Simulation summary

Task: estimate the r2SCAN+rVV10 result for the band of the O-H stretch of OH bonded to Hf (the higher in wavenumber of 2 such; one mode per cell) at the reacting site after the step Hf-O-H* + SiH(NMe2)3 → Hf-O-SiH(NMe2)2* + HNMe2 (earlier: HfCl4 binds at O-H and loses Cl as HCl, then H2O replaces the grafted group's Cl with OH, releasing HCl (three times)) on (101)-oriented alpha-cristobalite SiO₂ with 4.9 Q3 Si-OH surface sites per nm² (1.6 nm² cell) (remark: such values missed their lab check in r2SCAN+rVV10; the product may have lower forms).
Answer: ν̃_harm 3894 cm-1, anharmonic frequency (Morse estimate) 3709 cm-1 and harmonic band position after H → D exchange 2838 cm-1